Simulation summary

r2SCAN predicts that cubic Ce₃Tl (Pm-3m) has a Ce–Ce nearest-neighbor distance of 3.47 angstrom and a shortest Ce–Tl distance of 3.47 angstrom.
r2SCAN predicts that monoclinic SrAg₃Sn (Cm) has a shortest Ag–Sn distance of 2.72 angstrom and a shortest Sr–Ag distance of 3.39 angstrom.
r2SCAN predicts that orthorhombic Zr₄Ga₂Al₉Si (Pmmm) has an Al–Al nearest-neighbor distance of 2.81 angstrom, a shortest Al–Si distance of 2.81 angstrom, a shortest Zr–Al distance of 2.81 angstrom, a shortest Zr–Si distance of 2.81 angstrom and a shortest Zr–Ga distance of 2.82 angstrom.
r2SCAN predicts that monoclinic SrCO₃ (P2₁/m) has a shortest C–O distance of 1.29 angstrom and a shortest Sr–O distance of 2.51 angstrom.
r2SCAN predicts that Ca8Rh2Cu (Cm) has a shortest Ca–Rh distance of 2.85 angstrom and a shortest Ca–Cu distance of 3.07 angstrom.
r2SCAN+rVV10 predicts that C6H13Cl2NO2PtS (P-1) has a shortest N–H distance of 1.03 angstrom, a shortest H–C distance of 1.08 angstrom, a shortest N–O distance of 1.44 angstrom, a shortest O–S distance of 1.48 angstrom, a shortest N–Pt distance of 2.06 angstrom and a shortest Pt–Cl distance of 2.31 angstrom.
r2SCAN predicts that rhombohedral Cu₃PtO₆ (R3) has a shortest Cu–O distance of 1.96 angstrom and a shortest Pt–O distance of 2.00 angstrom.
r2SCAN predicts that rhombohedral Sc₄CuAgAu₂ (R-3m) has a shortest Sc–Cu distance of 2.83 angstrom, a shortest Sc–Au distance of 2.87 angstrom and a shortest Sc–Ag distance of 2.93 angstrom.
r2SCAN predicts that tetragonal Hf₂FeCoIr₂Al₂ (P-4m2) has a shortest Co–Al distance of 2.67 angstrom, a shortest Hf–Fe distance of 2.67 angstrom, a shortest Hf–Ir distance of 2.67 angstrom and a shortest Ir–Al distance of 2.67 angstrom.
r2SCAN predicts that tetragonal CsCaH₂F (P4/mmm) has a shortest Ca–F distance of 2.26 angstrom, a shortest Ca–H distance of 2.29 angstrom and a shortest Cs–H distance of 3.22 angstrom.
r2SCAN predicts that monoclinic Au₃InBiSb (P2₁/m) has a shortest Au–Sb distance of 2.69 angstrom, a shortest Au–In distance of 2.80 angstrom and a shortest Au–Bi distance of 2.88 angstrom.
r2SCAN predicts that La2RuZn4 (P4/nmm) has a Zn–Zn nearest-neighbor distance of 2.47 angstrom, a shortest La–Ru distance of 2.73 angstrom and a shortest La–Zn distance of 3.13 angstrom.